First-principles data

1. CuMnO2 in C2/m, (31-1) surface, ending in CuMnO2 over CuMnO2: r2SCAN+U outward relaxation of surface O atoms relative to the slab center -0.07 Å, outward relaxation of surface Cu atoms relative to the slab center -0.23 Å, outward relaxation of surface Mn atoms relative to the slab center -0.19 Å